Simulation summary

Crystal; System; Theory; Remark; Result
α-cristobalite SiO2(101) surface with 4.9 single silanol groups/nm²; "reaction O-W(NtBu)2(NMe2)* + NH3 → O-W(NtBu)2(NH2)* + HNMe2 (co-reactant's ligand exchange; following O-H* + W(NtBu)2(NMe2)2 → O-W(NtBu)2(NMe2)* + HNMe2; the grafted W is bonded to one O of the surface), calculated in a cell of 1.63 square nanometers"; RPBE//r²SCAN+rVV10; "r2SCAN+rVV10 missed its lab check on barriers; a higher saddle may lie on the way"; "forward barrier from the adsorbed state 1.35 eV; energy of the transition state with respect to the infinitely separated reactants 1.00 eV; back-reaction barrier, largest climb from a minimum to a saddle point 0.09 eV; effective activation barrier E_eff (maximum height of any state above any preceding state, desorption included) 1.35 eV"
Si(100)-(2×1), with one Cl on each dimer atom; etch step (*Si)2(*SiCl)SiCl + CF3(g) → (*Si)2SiCl(CF3) + *SiCl• (CF3• breaking the Si-Si dimer bond), 1.18 nm² cell; RPBE//r²SCAN+rVV10; "r2SCAN+rVV10 missed its lab check on barriers; a lower path may exist; semilocal DFT tends to lower or remove radicals' barriers"; "forward barrier from the adsorbed state 1.32 eV; E_TS (relative to separated reactants) 1.41 eV; backward barrier 0.57 eV; effective activation energy E_a,eff (greatest rise from any state to any later state) 1.41 eV"
(0001)-oriented beta-Si3N4 with surface concentrations of 6.0 NH2/nm2 and 6.0 NH/nm2; reaction N-H* + Pt(MeCp)Me3 → N-Pt(MeCp)Me2* + CH4 (first ligand exchange), calculated in a cell of 1.50 square nanometers; HSE06-D3(BJ)//r²SCAN+rVV10; r2SCAN+rVV10 missed its lab check on barriers; "forward barrier from the adsorbed state 2.13 eV; energy of the transition state with respect to the infinitely separated reactants 1.43 eV; E(TS) − E(adsorbed products) 1.26 eV; effective activation barrier E_eff (maximum height of any state above any preceding state, desorption included) 2.13 eV"
diamond(100)-(2×1), with one H on each dimer atom; etch step (*C)2(*CH)CH + CH3(g) → (*C)2(*CH)C• + CH4(g) (CH3• taking H), 1.01 nm² cell; HSE06-D3(BJ)//r²SCAN+rVV10 with a CCSD(T) cluster correction; "this method missed its lab check on barriers; semilocal DFT tends to lower or remove radicals' barriers"; "forward barrier from the adsorbed state 0.65 eV; E_TS (relative to separated reactants) 0.53 eV; E(TS) − E(adsorbed products) 0.67 eV"
fluorinated α-Al2O3(0001), with 10.2 F per nm²; ligand transfer F* + AlCl2(CH3) → Cl* + AlFCl(CH3), which hands Cl to a top Al atom (originally bonded to 2 O and 2 F), 1.37 nm² cell; RPBE//r²SCAN+rVV10; "r2SCAN+rVV10 missed its lab check on barriers; a higher saddle may lie on the way; a lower path may exist; the starting site has a lower form"; "activation energy E_a, referenced to the adsorbed state 0.70 eV; E_TS relative to the separated reactants 0.04 eV; reverse reaction barrier with the products still adsorbed 0.20 eV"
hydrogen-passivated germanium (001) surface with 2×1 periodicity; reaction H* + H* → H2(g) (recombinative desorption) at facing atoms of two dimer rows (Ge-H and Ge-H), cell cross-section 2.56 nm² parallel to the surface; RPBE//r²SCAN+rVV10; r2SCAN+rVV10 missed its lab check on barriers; "E_a 1.78 eV; reverse activation barrier measured from the adsorbed final state 0.42 eV"
hydroxylated m-ZrO2(-111) (4.5 bridging OH nm⁻²); "reaction O-Zr(NMe2)3* → O-ZrH(NMe2)2* + MeN=CH2 (β-hydride elimination; following O-H* + Zr(NMe2)4 → O-Zr(NMe2)3* + HNMe2; the grafted Zr is bonded to two O of the surface), calculated in a cell of 1.33 square nanometers"; RPBE//r²SCAN+rVV10; not checked against measurements; "E_a 2.04 eV; E(TS) − E(adsorbed products) 0.23 eV; effective activation barrier E_eff (maximum height of any state above any preceding state, desorption included) 2.04 eV"
HfF4(100) slab; ligand transfer F* + Ti(NMe2)4 → NMe2* + TiF(NMe2)3, which hands NMe2 to a top Hf atom (originally bonded to 6 F), simulation cell with a 1.52 nm² cross-section parallel to the surface; r²SCAN+rVV10; "this method missed its lab check on barriers; a higher saddle may lie on the way; a lower path may exist"; "activation energy E_a, referenced to the adsorbed state 0.21 eV; E_TS relative to the separated reactants -1.85 eV; reverse reaction barrier with the products still adsorbed 0.17 eV"